compound & method & Ga-O distance (new bond in the first product) [Å] & Ga-O Mayer bond order (new bond in the first product) & Hirshfeld charge on the Ga in the first product [e] & H-F distance (new bond in the second product) [Å] & H-F Mayer bond order (new bond in the second product) \\
\hline
the gas-phase protolysis GaF3 + CH3C(O)OH → Ga(CH3C(O)O)F2 + HF & ωB97X-D3(BJ) & 1.96 & 1.23 & 0.71 & 0.93 & 0.97 \\